The band of the Si-O stretch of OH bonded to Si (mixed with the motion of the slab's own bonds; the lower in wavenumber of 2 such; one mode per cell) at the reacting site before the step O-H* + SiPh(OMe)3 → O-SiPh(OMe)2* + MeOH on OH-terminated amorphous SiO₂ (4.1 OH nm⁻²) (A_cell = 1.5 nm²) was studied in r²SCAN+rVV10 (remark: one small patch, and a learned potential made the glass; less sure, as it couples to atoms that were held), where its contribution of the assigned motion to the band equals 60 %.

Within r²SCAN+rVV10, the band of the rock of SiH2 bonded to Si (mixed with the wag of SiH2 bonded to Si; one mode per cell) at the reacting site after the step Si2H6(g) → Si2H5* + H* (at the two atoms of one dimer (bare Si and bare Ge)) on clean Si(001)-(2×1) surface (A_cell = 2.4 nm²) (remark: the product may have lower forms) is found to have a contribution of the assigned motion to the band of 48 %.